Simulation summary

Formula & Symmetry & Method & Unscreened plasma energy of free electrons [eV] & Least unscreened plasma energy over polarisations [eV] & Lowest plasmon [eV] & Plasmonic quality −ε1/ε2 at 633 nm & Sunlight absorbed by an opaque piece [%] & Daylight through a 10 nm film [%] \\
\hline
AgPt$_3$Ca$_4$ & #25 & r2SCAN meta-GGA & 3.64 & 2.82 & 7.08 & 0.08 & 49 & 31 \\